Simulation summary

## Al_Ga point defect close to the interface of amorphous HfO₂ on amorphous InGa₃Zn₂O₈, depth in a-InGa₃Zn₂O₈ = 1.1 Å, relative to interface 1
r2SCAN meta-GGA results
remark: one site in one model; shallow levels aren't counted
stable charge state across the a-InGa₃Zn₂O₈ band gap: 0.00 e

## AlN, H-O pair (Hᵢ–O_N), charge 0, atom: N with 4 Al at 1.85 to 1.91 Å, 2.3 Å from the defect
r2SCAN ΔSCF results
remark: such values missed their lab check
N 1s XPS chemical shift relative to the defect-free host: -0.34 eV
N 1s initial-state CLS vs. defect-free bulk: -0.34 eV
final-state relaxation contribution to the N 1s BE shift from the perfect-lattice value: 0.00 eV